DFT results

EuGeN2 [P3m1], +2% biaxial (0001) strain at constant perpendicular cell length by PET-OMat-S (machine-learned potential) => total energy per atom referenced to zero strain 6.494 meV per atom, average in-plane normal stress (+ tensile, − compressive) 2.977 GPa
hexagonal YAlO3 [P63/mmc], +3% biaxial strain in the (11-20) plane by PBE0@PBE => theoretical band gap E_g 5.77 eV
Sn4Si4C5Ge3 [P3m1], at 6 GPa by DFT-LDA => volume 15.5 Å³/atom
RbCSeF3 [P2_1/c] by DFT (PBEsol) => CBM effective mass 0.48 m0